First-principles data

| Crystal | System | Functional | Remark | Result |
|---|---|---|---|---|
| one Pt atom on suspended single-layer 1H-TaS2 containing one Ta vacancy | - | rev-vdW-DF2 | not checked against measurements; a trap on the path costs more to leave; leaving the opening costs more | activation energy for penetration of the sheet from the site where it lands 0.08 eV |
| one Re atom on free-standing monolayer h-BN with a four-atom hole (one N and its three neighbours) whose 6 rim atoms each carry one H | - | HSE06+rVV10 on r2SCAN+rVV10 geometries | not checked against measurements; a trap on the path costs more to leave; assumes that the spin changes freely | activation energy for penetration of the sheet from the site where it lands 1.65 eV |
| one In atom on free-standing pristine monolayer 1H-WSe2, at 6% biaxial tension | - | rev-vdW-DF2 on r2SCAN+rVV10 geometries | not checked against measurements | activation energy for penetration of the sheet from the site where it lands 3.02 eV |
| one Br atom on free-standing monolayer h-BN with a four-atom hole (one N and its three neighbours) whose 6 rim atoms each carry one H | - | HSE06-D3(BJ) on r2SCAN+rVV10 geometries | r2SCAN+rVV10 missed the one such barrier measured; the atom probably desorbs more easily than it passes; partly strain, at r2SCAN+rVV10's lattice constant | barrier to cross the sheet from the site where it first adsorbs 1.85 eV; activation energy for passage through the sheet from the lowest-energy site 1.89 eV |
| free-standing defect-free graphene with one In adatom, at 4% biaxial tensile strain | - | r2SCAN+rVV10 | not checked against measurements | activation energy for penetration of the sheet from the site where it lands 10.45 eV |
| one Sb atom on free-standing monolayer 1H-MoTe2 with one Mo vacancy | - | RPBE on r2SCAN+rVV10 geometries | not checked against measurements; a trap on the path costs more to leave; leaving the opening costs more | activation energy for penetration of the sheet from the site where it lands 1.08 eV |
| single Cr atom on suspended 1H-MoS2 monolayer with a nearest opposite-face pair of S vacancies at 4% biaxial tension | - | RPBE on r2SCAN+rVV10 geometries | not checked against measurements; assumes that the spin changes freely | activation energy for penetration of the sheet from the site where it lands 1.89 eV |
| one Ca atom on free-standing monolayer InSe with one Se vacancy in the upper face | - | r2SCAN+rVV10 | not checked against measurements; from below, a trap on the path costs more to leave; leaving the opening costs more | penetration barrier from above, relative to the landing site 1.24 eV; penetration barrier from below, relative to the landing site 1.61 eV |
| one Cl atom on free-standing graphene with a divacancy whose 4 rim atoms are replaced by N | - | rev-vdW-DF2 on r2SCAN+rVV10 geometries | r2SCAN+rVV10 missed the one such barrier measured; a lower site may be missing; the atom probably desorbs more easily than it passes; partly strain, at r2SCAN+rVV10's lattice constant | barrier to cross the sheet from the site where it first adsorbs 2.69 eV |
| one F atom on free-standing monolayer h-BN with a 21.8° tilt boundary of pentagons and heptagons, with B-B bonds | the relaxed defect's two sides differ, and one is called the upper | RPBE-D3(0) on r2SCAN+rVV10 geometries | r2SCAN+rVV10 missed the one such barrier measured; bonds of the sheet break open; partly strain, at r2SCAN+rVV10's lattice constant | barrier to pass through the sheet from where it lands, from above 3.49 eV; barrier to pass through the sheet from where it lands, from below 2.98 eV; energy of the membrane-crossing transition state relative to the separated atom and sheet 0.27 eV; E_TS for penetration relative to ½ F2 1.24 eV; saddle-point energy for passage through the sheet, relative to the pristine-sheet adatom 2.06 eV |
| one niobium atom on free-standing monolayer 1H-WSe2 with oxygen in place of one selenium of the upper face | - | r2SCAN+rVV10 | not checked against measurements; a trap on the path costs more to leave; from below, a trap on the path costs more to leave; the highest hop lies on one face, not in the crossing; assumes that the spin changes freely | penetration barrier from above, relative to the landing site 1.10 eV; penetration barrier from below, relative to the landing site 0.58 eV |
| lone N atom on freestanding monolayer h-BN hosting a 21.8° tilt boundary of 5–7 rings with homonuclear B–B bonds | the two faces of the relaxed defect are inequivalent, one labelled upper | r2SCAN+rVV10 | r2SCAN+rVV10 missed the one such barrier measured; bonds of the sheet break open; only between two bound sites, not for getting free; leaving the opening costs more; changing places with one of the sheet's atoms may be far easier | barrier to pass through the sheet from where it lands, from above 2.98 eV; barrier to pass through the sheet from where it lands, from below 2.01 eV |